bare NiAl(110), Cl atom (bonded to Al and 2 Ni of the surface) of reacted MoOCl4 (split into Cl3MoO (on Al and Ni) and Cl (on Al and Ni)), coverage 1.08 per nm²
functional: RPBE ΔSCF on r²SCAN+rVV10 geometries
remark: its lab check passed, but had no case like this; other products may be lower
chlorine 2p3/2 electron binding energy below the Fermi level after calibration against a single experimental peak: 198.95 eV

(2×2)-O/Ru(0001) (0.25 ML, hcp hollow), Cl atom (bonded to Hf, and to Ru of the surface; one of 2 alike) of intact adsorbed HfCp2Cl2, θ = 0.99 nm⁻²
functional: r²SCAN ΔSCF on r²SCAN+rVV10 geometries
remark: its lab check passed, but had no case like this
chlorine 2p3/2 electron binding energy below the Fermi level after calibration against a single experimental peak: 198.37 eV

α-cristobalite SiO2(101) at a surface fluorine coverage of 4.9 nm⁻², Cl atom (bonded to Zr; one of 4 alike) of intact adsorbed ZrCl4, θ = 0.61 nm⁻²
functional: PBEsol ΔSCF on r²SCAN+rVV10 geometries
remark: its lab check passed, but had no case like this
Cl 2p3/2 binding energy (referenced to the vacuum level of the adsorbate-free surface, calibrated to one measured line): 205.21 eV

0.5 ML O(3-fold hollow)/Mo(110)-(2×1), Cl atom (bonded to 3 Mo of the surface) of reacted Si(nPr)Cl3 (split into C3H7Cl2Si (on O) and Cl (on Mo)), θ = 0.89 nm⁻²
functional: r²SCAN ΔSCF on r²SCAN+rVV10 geometries
remark: its lab check passed, but had no case like this; other products may be lower
chlorine 2p3/2 electron binding energy below the Fermi level after calibration against a single experimental peak: 199.11 eV

bare amorphous Al2O3, Cl atom (in Cl3Ti; bonded to Ti, and to Al of the surface) of reacted TiCl4 (split into Cl3Ti (on Al and O) and Cl (on Al)), coverage 0.90 per nm²
functional: HSE06 ΔSCF on r²SCAN+rVV10 geometries
remark: its lab check passed, but had no case like this; one small patch, and a learned potential made the glass; other products may be lower
Cl 2p3/2 binding energy (referenced to the vacuum level of the adsorbate-free surface, calibrated to one measured line): 205.93 eV

clean (100) surface of silicon with p(2×2) ordering of buckled dimers, Cl atom (bonded to Si of the surface) of reacted SiMe2Cl2 (split into C2H6ClSi (on Si) and Cl (on Si)), θ = 0.85 nm⁻²
functional: r²SCAN ΔSCF on r²SCAN+rVV10 geometries
remark: its lab check passed, but had no case like this; other products may be lower
Cl 2p3/2 binding energy (referenced to the vacuum level of the adsorbate-free surface, calibrated to one measured line): 204.11 eV

NH2- and NH-covered beta-phase Si3N4(0001) (6.0 and 6.0 per nm², respectively), Cl atom (bonded to Zr; accepting an H bond from N; one of 3 alike) of intact adsorbed ZrCl4, θ = 0.67 nm⁻²
functional: PBEsol ΔSCF on r²SCAN+rVV10 geometries
remark: its lab check passed, but had no case like this
Cl 2p3/2 binding energy (referenced to the vacuum level of the adsorbate-free surface, calibrated to one measured line): 203.42 eV

hydroxylated monoclinic HfO2(-111), with 2.3 terminal OH and 2.3 bridging OH per nm², Cl atom (in Cl2HHfO; bonded to Hf, and to Hf of the surface) of the adsorbed product of the step O-HfCl3* + H2O → O-HfCl2(OH)* + HCl (earlier: HfCl4 binds at O-H and loses Cl as HCl), coverage 0.76 per nm²
functional: r²SCAN ΔSCF on r²SCAN+rVV10 geometries
remark: its lab check passed, but had no case like this; the product may have lower forms
Cl 2p3/2 binding energy (referenced to the vacuum level of the adsorbate-free surface, calibrated to one measured line): 203.67 eV